{"compound": "Mg3Co2", "space_group": "P4132", "system": "(211) surface", "method": "r2SCAN", "electron work function [eV]": 3.54}
{"compound": "α-RhBi2(100) slab", "method": "r2SCAN", "electron work function [eV]": 4.41}
{"compound": "MnNi2In2(01-12) slab", "space_group": "P-3m1", "method": "r2SCAN", "electron work function [eV]": 4.52}
{"compound": "RePt8", "space_group": "I4/mmm", "system": "(100) surface", "method": "r2SCAN", "electron work function [eV]": 5.37}
{"compound": "CaRh2ZnP(100) slab", "space_group": "P4/nmm", "method": "r2SCAN", "electron work function [eV]": 3.83}
{"compound": "La2NiBi(001) slab", "space_group": "Pnma", "system": "spin polarisation off", "method": "PBEsol", "electron work function [eV]": 2.89}
{"compound": "CoIr2(01-11) slab", "space_group": "P-3m1", "method": "r2SCAN", "electron work function [eV]": 5.32}
{"compound": "Ni2Pd4Pt3(001) slab", "space_group": "I4/mmm", "method": "r2SCAN", "electron work function [eV]": 5.08}
{"compound": "Zr2Ir", "space_group": "I4/mcm", "system": "(111) surface", "method": "r2SCAN", "electron work function [eV]": 3.84}
{"compound": "Cu3Se2(112) slab", "space_group": "Imma", "method": "r2SCAN", "electron work function [eV]": 5.40}
{"compound": "L10 NbIr(201) slab", "method": "r2SCAN", "electron work function [eV]": 4.34}
{"compound": "D03-ordered Fe3Co(210) slab", "method": "r2SCAN", "electron work function [eV]": 4.24}